We ran HSE06 on the (010) surface plane of orthorhombic Nb₂Hf₂CN₂ (space group Imm2) (t_film = 11.2 Å) and found that its electron work function is 3.17 eV.

We ran r2SCAN on the (10-10) surface of SrIn5 (space group P6/mmm) (4.5 Å film) (remark: doubtful) and found that its electron work function is 4.18 eV.